First-principles data

We ran rev-vdW-DF2 on subsurface interstitial O under the Pt(111) surface (the most weakly bound atom of an adsorbed layer of 4.2 O atoms/nm² (2 per cell), with the others left on the surface, most stable site 2.15 to 4.3 Å deep) and found that its height of O above the clean surface's top atoms is -3.78 Å, its distance from O to the nearest Pt is 2.01 Å, its distance from O to the nearest other O of the layer is 5.36 Å and its Bader charge of O is -0.72 e.

When subsurface interstitial O under the N-terminated ε-TaN(10-11) surface (1.2 O atoms/nm², most stable site 2.15 to 4.3 Å deep) is calculated with rev-vdW-DF2, the height of O above the clean surface's top atoms is -3.88 Å, the distance from O to the nearest Ta is 2.03 Å, the distance from O to the nearest N is 2.38 Å and the Bader charge of O is -1.18 e.

When the TS geometry for migration of atomic oxygen into the PtSi(011) surface terminated by Si (axes b < a < c, 1.3 O atoms/nm², between its most stable site up to 2.37 Å deep and that 2.37 to 4.73 Å deep) is calculated with rev-vdW-DF2, the height of O above the clean surface's top atoms is -4.39 Å, the distance from O to the nearest Si is 1.72 Å and the Bader charge of O is -1.58 e.

When the first-order saddle point for O diffusion into the Si-terminated tetragonal MoSi2(112) surface (the most weakly bound atom of an adsorbed layer of 9.7 O atoms/nm² (8 per cell), with the others left on the surface, between its most stable site up to 2.15 Å deep and that 2.15 to 4.3 Å deep) is calculated with rev-vdW-DF2 (remark: the layer reconstructs the surface, and other reconstructions may be lower), the height of O above the clean surface's top atoms is -2.05 Å, the distance from O to the nearest Si is 1.68 Å, the distance from O to the nearest Mo is 2.08 Å, the distance from O to the nearest other O of the layer is 3.11 Å and the Bader charge of O is -1.57 e.